Simulation summary

| compound | symmetry | method | result |
|---|---|---|---|
| MgMnRh2C | P4/mmm | DFT (r2SCAN) | imaginary part of the dielectric constant due to interband transitions at 3 eV 14; imaginary part of the dielectric constant due to interband transitions at 5 eV 5.8 |
| KAu3Sn3 | Pmmn | DFT (r2SCAN) | imaginary part of the dielectric constant due to interband transitions at 3 eV 10; imaginary part of the dielectric constant due to interband transitions at 5 eV 4.5 |
| TaZn5 | Cmmm | DFT (r2SCAN) | imaginary part of the dielectric constant due to interband transitions at 3 eV 18; imaginary part of the dielectric constant due to interband transitions at 5 eV 14 |
| YZr4Ru5 | P4/mmm | DFT (r2SCAN) | imaginary part of the dielectric constant due to interband transitions at 0.5 eV 25; imaginary part of the dielectric constant due to interband transitions at 0.75 eV 28; imaginary part of the dielectric constant due to interband transitions at 1 eV 25; imaginary part of the dielectric constant due to interband transitions at 1.25 eV 26; imaginary part of the dielectric constant due to interband transitions at 1.5 eV 30; imaginary part of the dielectric constant due to interband transitions at 2 eV 21 |
| Ni3PtTe8 | C2/m | r2SCAN+rVV10 | imaginary part of the dielectric constant due to interband transitions at 0.5 eV 65; imaginary part of the dielectric constant due to interband transitions at 0.75 eV 49; imaginary part of the dielectric constant due to interband transitions at 1 eV 40; imaginary part of the dielectric constant due to interband transitions at 1.25 eV 35; imaginary part of the dielectric constant due to interband transitions at 1.5 eV 32; imaginary part of the dielectric constant due to interband transitions at 2 eV 23 |
| Hf3GaC | Cmcm | DFT (r2SCAN) | imaginary part of the dielectric constant due to interband transitions at 0.5 eV 37; imaginary part of the dielectric constant due to interband transitions at 0.75 eV 16; imaginary part of the dielectric constant due to interband transitions at 1 eV 13; imaginary part of the dielectric constant due to interband transitions at 1.25 eV 13; imaginary part of the dielectric constant due to interband transitions at 1.5 eV 14; imaginary part of the dielectric constant due to interband transitions at 2 eV 16 |
| Mg6ZnBi | Amm2 | DFT (r2SCAN) | imaginary part of the dielectric constant due to interband transitions at 3 eV 7.3; imaginary part of the dielectric constant due to interband transitions at 5 eV 1.5 |
| Sc6MgAg5 | Immm | DFT (r2SCAN) | imaginary part of the dielectric constant due to interband transitions at 0.5 eV 73; imaginary part of the dielectric constant due to interband transitions at 0.75 eV 24; imaginary part of the dielectric constant due to interband transitions at 1 eV 14; imaginary part of the dielectric constant due to interband transitions at 1.25 eV 12; imaginary part of the dielectric constant due to interband transitions at 1.5 eV 10; imaginary part of the dielectric constant due to interband transitions at 2 eV 8.8 |
| Sr2NiAl4Ge2 | I4/mmm | DFT (r2SCAN) | imaginary part of the dielectric constant due to interband transitions at 0.5 eV 21; imaginary part of the dielectric constant due to interband transitions at 0.75 eV 15; imaginary part of the dielectric constant due to interband transitions at 1 eV 11; imaginary part of the dielectric constant due to interband transitions at 1.25 eV 7.7; imaginary part of the dielectric constant due to interband transitions at 1.5 eV 9.6; imaginary part of the dielectric constant due to interband transitions at 2 eV 20 |
| Pt5GeSi | P4/mmm | DFT (r2SCAN) | imaginary part of the dielectric constant due to interband transitions at 0.5 eV 10; imaginary part of the dielectric constant due to interband transitions at 0.75 eV 12; imaginary part of the dielectric constant due to interband transitions at 1 eV 18; imaginary part of the dielectric constant due to interband transitions at 1.25 eV 35; imaginary part of the dielectric constant due to interband transitions at 1.5 eV 51; imaginary part of the dielectric constant due to interband transitions at 2 eV 45 |
| Ta2Pd3Pt4 | C2/m | DFT (r2SCAN) | imaginary part of the dielectric constant due to interband transitions at 0.5 eV 66; imaginary part of the dielectric constant due to interband transitions at 0.75 eV 38; imaginary part of the dielectric constant due to interband transitions at 1 eV 32; imaginary part of the dielectric constant due to interband transitions at 1.25 eV 29; imaginary part of the dielectric constant due to interband transitions at 1.5 eV 29; imaginary part of the dielectric constant due to interband transitions at 2 eV 27 |
| W5NiIr6 | Immm | DFT (r2SCAN) | imaginary part of the dielectric constant due to interband transitions at 0.5 eV 110; imaginary part of the dielectric constant due to interband transitions at 0.75 eV 75; imaginary part of the dielectric constant due to interband transitions at 1 eV 63; imaginary part of the dielectric constant due to interband transitions at 1.25 eV 51; imaginary part of the dielectric constant due to interband transitions at 1.5 eV 47; imaginary part of the dielectric constant due to interband transitions at 2 eV 36 |
| Rh4Pt3Cu | C2/m | DFT (r2SCAN) | imaginary part of the dielectric constant due to interband transitions at 3 eV 13; imaginary part of the dielectric constant due to interband transitions at 5 eV 4.7 |
| BaGa3Al4 | P4/mmm | DFT (r2SCAN) | imaginary part of the dielectric constant due to interband transitions at 3 eV 21; imaginary part of the dielectric constant due to interband transitions at 5 eV 4.5 |
| VW2Mo | Fm-3m | DFT (r2SCAN) | imaginary part of the dielectric constant due to interband transitions at 0.5 eV 47; imaginary part of the dielectric constant due to interband transitions at 0.75 eV 33; imaginary part of the dielectric constant due to interband transitions at 1 eV 38; imaginary part of the dielectric constant due to interband transitions at 1.25 eV 39; imaginary part of the dielectric constant due to interband transitions at 1.5 eV 34; imaginary part of the dielectric constant due to interband transitions at 2 eV 25 |
| Mg14GaSb | P-6m2 | DFT (r2SCAN) | imaginary part of the dielectric constant due to interband transitions at 3 eV 5.2; imaginary part of the dielectric constant due to interband transitions at 5 eV 1.0 |
| Ba2In2Sn5 | P4/mmm | DFT (r2SCAN) | imaginary part of the dielectric constant due to interband transitions at 0.5 eV 62; imaginary part of the dielectric constant due to interband transitions at 0.75 eV 66; imaginary part of the dielectric constant due to interband transitions at 1 eV 48; imaginary part of the dielectric constant due to interband transitions at 1.25 eV 40; imaginary part of the dielectric constant due to interband transitions at 1.5 eV 31; imaginary part of the dielectric constant due to interband transitions at 2 eV 17 |
| InNb4S8 | F-43m | DFT (r2SCAN) | imaginary part of the dielectric constant due to interband transitions at 3 eV 7.6; imaginary part of the dielectric constant due to interband transitions at 5 eV 7.7 |
| ScRh6Sb4 | P-6m2 | DFT (r2SCAN) | imaginary part of the dielectric constant due to interband transitions at 3 eV 14; imaginary part of the dielectric constant due to interband transitions at 5 eV 8.4 |
| Cu2ZnIn | P4/mmm | DFT (r2SCAN) | imaginary part of the dielectric constant due to interband transitions at 3 eV 11; imaginary part of the dielectric constant due to interband transitions at 5 eV 6.3 |
| BaSrMg2 | P4/mmm | DFT (r2SCAN) | imaginary part of the dielectric constant due to interband transitions at 0.5 eV 64; imaginary part of the dielectric constant due to interband transitions at 0.75 eV 39; imaginary part of the dielectric constant due to interband transitions at 1 eV 19; imaginary part of the dielectric constant due to interband transitions at 1.25 eV 11; imaginary part of the dielectric constant due to interband transitions at 1.5 eV 9.6; imaginary part of the dielectric constant due to interband transitions at 2 eV 11 |
| SrPdBi | I41md | r2SCAN+rVV10 | imaginary part of the dielectric constant due to interband transitions at 3 eV 8.4; imaginary part of the dielectric constant due to interband transitions at 5 eV 5.4 |
| Zr3NiPt2Zn2Al | Amm2 | DFT (r2SCAN) | imaginary part of the dielectric constant due to interband transitions at 3 eV 14; imaginary part of the dielectric constant due to interband transitions at 5 eV 9.7 |
| YRh4In | F-43m | DFT (r2SCAN) | imaginary part of the dielectric constant due to interband transitions at 0.5 eV 99; imaginary part of the dielectric constant due to interband transitions at 0.75 eV 83; imaginary part of the dielectric constant due to interband transitions at 1 eV 47; imaginary part of the dielectric constant due to interband transitions at 1.25 eV 34; imaginary part of the dielectric constant due to interband transitions at 1.5 eV 40; imaginary part of the dielectric constant due to interband transitions at 2 eV 28 |